With B3PW91, we obtain for Cs2KRbTe2 in P-4m2 (remark: doubtful: it includes the strain energy of another functional's geometry) a ΔH_mix relative to CsRbTe (F-43m) and CsKTe (F-43m) of 0.516 meV atom⁻¹.